First-principles data

Sr3La (Pm-3m) by LDA (remark: doubtful: the cell and its end members may not have kept one structure) → enthalpy of mixing ΔH_mix with respect to pure Fm-3m strontium and Fm-3m lanthanum 177.2 meV atom⁻¹